Simulation summary

crystal & symmetry & system & functional & remark & ionization energy [eV] \\
\hline
(110) Rb2PdCl3I surface & Amm2 & film thickness 10.3 Å & GGA-PBEsol & - & 5.07 \\
(001) KCuS surface & Pnma & film thickness 6.2 Å & HSE & - & 4.07 \\
(11-20) CsScMnBr6 surface & P312 & film thickness 13.6 Å & r²SCAN & - & 6.51 \\
AgBS2 & P21 & (001) surface, 14.2 Å film & DFT-LDA & - & 5.69 \\
(010) BaPb4Se5 surface & Immm & film thickness 12.4 Å & BEEF-vdW & - & 4.48 \\
(10-10) CsVI3 surface & P6_3/mmc & film thickness 13.8 Å & HSE & not the ground state & 5.09 \\
(100) InAl4P5 surface & I-4 & film thickness 17.5 Å & r²SCAN & - & 5.24 \\
BiSb2GaSe6 & Cm & 2D form, 1-layer slab & DFT-LDA & doubtful & 5.73 \\